Calculated properties

Task: estimate the optB88-vdW result for TaMn2 (space group P63/mmc).
Answer: Ta spin magnetic moment m_s 0.02 μB and Mn spin magnetic moment m_s 0.91 μB